Calculated properties

Compound & Case & Functional & Remark & ¹⁷O C_Q [MHz] \\
\hline
InGaZnO4 quenched into the amorphous state at 270 K ps⁻¹ & O atom (bonded to 1 In and 2 Ga at 1.82 to 2.25 Å), no defects, quench #2 & HSE06 on r2SCAN geometries & such values missed their lab check; a learned potential made the glass & 4.86 \\